Simulation summary

[DFT (r2SCAN)] Mg2La3Au3Sn in Amm2, (010) surface, 6.5 Å film: work function φ = 2.88 eV
[SCAN+rVV10] YTeO in Cmce: density of states within about 0.4 eV of the Fermi energy = 0.193 states/eV per atom
[hybrid DFT (HSE06)] InCrS3, two-dimensional crystal: E_vac − E_VBM = 6.85 eV
[DFT (r2SCAN)] Mg3YRhNi7 in R3m, cobalt at the rhodium position (CoRh), 1 in 4 (remark: doubtful): ΔE_sub = 0.97 eV